Computed values

## AcSI [R-3m]
r²SCAN+rVV10 results
mean phonon frequency (Ac): 85 cm-1
mean phonon frequency (S): 227 cm-1
mean phonon frequency (I): 70 cm-1

## PtY2BaO5 [P4/mbm], evaluated at temperature T = 600 K
r2SCAN results
frequency below which heat is carried in 100 nm grains (50%): 89 cm-1
frequency below which heat is carried in 100 nm grains (90%): 602 cm-1